Computed values

At the r²SCAN+D3(BJ) level, ordered Ga₀.₇₅Al₀.₂₅P in Amm2, No. 38 ((001) plane strained biaxially by -2%) shows a theoretical E_g (direct) of 2.003 eV.